Simulation summary

r²SCAN+rVV10 run on initially clean Si(100)-p(2×2) with buckled dimers after adsorption of 6.8 HBr molecules per nm², removal of one surface atom as SiBr4(g), 1.18 nm² surface cell (remark: not checked against measurements; a rebuilt layer, which a real surface needn't reach; an upper bound) finished: minimum removal energy over the sites sampled, any ligands coming from the surface = 2.77 eV
r²SCAN+rVV10 run on surface obtained by adsorbing 3.1 HCl per nm² on the bare (001) face of anatase TiO2, removal of one surface atom as H2O(g), 1.28 nm² surface cell (remark: not checked against measurements; a rebuilt layer, which a real surface needn't reach; an upper bound; the starting surface has a lower form) finished: minimum removal energy over the sites sampled, any ligands coming from the surface = 1.27 eV
rev-vdW-DF2//r²SCAN+rVV10 run on reconstructed fluorinated monoclinic HfO2(-111) surface bearing F, after adsorption of 1.5 HF/nm², removal of one surface atom as HfF4(g), 1.31 nm² surface cell (remark: not checked against measurements; a rebuilt layer, which a real surface needn't reach; an upper bound) finished: minimum removal energy over the sites sampled, any ligands coming from the surface = 2.23 eV
HSE06//r²SCAN+rVV10 run on GeO2(110) (rutile, fluorinated, initial terminal F: 5.6 nm⁻², initial bridging F: 5.6 nm⁻², HF adsorbed: 1.9 nm⁻²), removal of one surface atom as H2O(g), 1.07 nm² surface cell (remark: not checked against measurements; an upper bound; sensitive to the slab's thickness) finished: minimum removal energy over the sites sampled, any ligands coming from the surface = 2.07 eV
HSE06//r²SCAN+rVV10 run on 7.5 HBr nm⁻² on initially bare hexagonal La2O3(0001), removal of one surface atom as H2O(g), 1.20 nm² surface cell (remark: not checked against measurements; a rebuilt layer, which a real surface needn't reach; an upper bound) finished: minimum removal energy over the sites sampled, any ligands coming from the surface = 1.69 eV
HSE06//r²SCAN+rVV10 run on H-terminated Ge(111) surface, one H atop each top Ge atom, after Br substitution of 7.2 H nm⁻², removal of one surface atom as GeBr2(g), 1.25 nm² surface cell (remark: not checked against measurements; an upper bound) finished: minimum removal energy over the sites sampled, any ligands coming from the surface = 3.34 eV
HSE06//r²SCAN+rVV10 run on a-Si3N4 with F and NH in a rearranged structure, after HF adsorption at 5.2 per nm², removal of one surface atom as NH3(g), 1.16 nm² surface cell (remark: not checked against measurements; a rebuilt layer, which a real surface needn't reach; an upper bound; one patch of a glass that a learned potential made) finished: minimum removal energy over the sites sampled, any ligands coming from the surface = 0.95 eV
rev-vdW-DF2//r²SCAN+rVV10 run on initially bare ZrN(100), after replacing 2.4 N per nm² by 2 O each, removal of one surface atom as Zr(g), 0.84 nm² surface cell (remark: not checked against measurements; a rebuilt layer, which a real surface needn't reach; an upper bound) finished: minimum removal energy over the sites sampled, any ligands coming from the surface = 8.39 eV
RPBE//r²SCAN+rVV10 run on rearranged form of bare C54-TiSi2(001), after adsorbing 11.5 S per nm², removal of one surface atom as SiS(g), 1.57 nm² cell (remark: not checked against measurements; a rebuilt layer, which a real surface needn't reach; an upper bound) finished: minimum removal energy over the sites sampled, any ligands coming from the surface = 2.03 eV
rev-vdW-DF2//r²SCAN+rVV10 run on O-covered 4H-SiC(11-20) (bare starting surface, 22.4 O nm⁻²), removal of one surface atom as Si(g), 1.07 nm² surface cell (remark: not checked against measurements; a lower structure may exist; a rebuilt layer, which a real surface needn't reach; an upper bound) finished: minimum removal energy over the sites sampled, any ligands coming from the surface = 10.33 eV
r²SCAN+rVV10 run on initially bare W(100), after adsorbing 2.5 F per nm², removal of one surface atom as WF(g), 0.80 nm² cell (remark: not checked against measurements; an upper bound; r2SCAN+rVV10's magnetism here may be an artefact) finished: minimum removal energy over the sites sampled, any ligands coming from the surface = 8.83 eV
rev-vdW-DF2//r²SCAN+rVV10 run on TiO2-terminated tetragonal SrTiO3(001), initially clean, with 7.4 HF nm⁻² adsorbed, removal of one surface atom as H2O(g), 1.21 nm² surface cell (remark: not checked against measurements; a rebuilt layer, which a real surface needn't reach; an upper bound) finished: minimum removal energy over the sites sampled, any ligands coming from the surface = 0.77 eV